Compound	Symmetry	System	Theory	Electronic density of states near the Fermi level (within about 0.4 eV) [states/eV per atom]	Maximum local spin moment [μ_B]
trigonal CoIrRu	P3m1	external pressure of 12 GPa	DFT (PBEsol)	1.168	1.183